First-principles data

r2SCAN+rVV10 predicts that monoclinic O2PbSr [C2/c] has a pressure coefficient of the mean refractive index of 12.52 10⁻³ per GPa, a maximum stress-optic constant C of 18.83 per TPa, a highest AO figure of merit for longitudinal acoustic waves of 23.88 10⁻¹⁵ s³/kg and a maximum Brillouin figure of merit n⁷p²/(ρv) of 886 10⁻⁹ m² s/kg.
r2SCANh gives tetragonal Ag2BeS4Si [I-4] a calculated VBM–CBM gap of 3.39 eV.
HSE gives beta-platinum dioxide [Pnnm] a maximum directional lattice thermal conductivity κ_lat at T = 300 K (BTE with HSE06 force constants) of 116.75 W/m·K.
r²SCAN gives orthorhombic AsPSiZn [I212121] an electron-phonon coupling strength calculated with r2SCAN for 0.1 added electrons per atom of 0.69, a r2SCAN logarithmically averaged phonon energy ħω_log with 0.1 added electrons per atom of 15.7 meV, a Tc (anisotropic, r2SCAN, 0.1 e⁻/atom doping) of 5.4 K and a Tc at 0.1 e/atom electron doping (r2SCAN) of 5.3 K.
r²SCAN predicts that inverse perovskite CInTi3 has a resistivity ρ at 300 K of 43.1 uOhm cm.
Boltzmann equation in r2SCAN, with Sc's mass set to 164.9 predicts that Sc6NpO12 [R-3] (temperature: 300, grain: 50, mass of: Sc, mass: 164.9) (remark: without scattering by spins) has a r2SCAN Boltzmann-transport lattice thermal conductivity κ_lat at 300 K, averaged over x, y and z, with the mass of one element artificially changed of 5.22 W/m·K, a phonon thermal conductivity κph in the highest-κ direction at 300 K, from the Boltzmann equation with r2SCAN and a modified mass for one element of 6.27 W/m·K, a r2SCAN BTE phonon thermal conductivity κph in the direction of poorest heat conduction at 300 K, with one element assigned a different mass of 4.70 W/m·K, a lattice thermal conductivity anisotropy κ_max/κ_min at 300 K with one element's mass changed (BTE, r2SCAN) of 1.33, an isotopically pure average lattice thermal conductivity at 300 K (r2SCAN, BTE, one element's mass changed) of 5.23 W/m·K and a κL along a at 300 K (BTE, r2SCAN, one element's mass modified) of 4.70 W/m·K.
r2SCAN+rVV10 predicts that the (211) surface of La2InGe2 [P4/mbm] has a workfunction of 3.45 eV.
r2SCAN+U gives orthorhombic cobalt chromate [Cmcm] a formation energy of -1.59 eV per atom.